With Stillinger-Weber (force field), we obtain for monoclinic Zn6SSe2Te3 in Pm (remark: without LO-TO splitting) a highest zone-center phonon of 416 cm⁻¹. Calculations on cubic Mn2Sc in Fd-3m with HSE (remark: doubtful: the cell isn't fully relaxed; without LO-TO splitting) yield a highest zone-center phonon of 384 cm⁻¹. Calculations on monoclinic Ti2ZnTe4 in C2/m with GGA-PBEsol (remark: without LO-TO splitting) yield a highest zone-center phonon of 261 cm⁻¹. Calculations on monoclinic Sn3Pb2ZnTe5Se in Cm with PET-MAD-S 1.6 (machine-learned potential) (remark: without LO-TO splitting) yield a highest zone-center phonon of 226 cm⁻¹.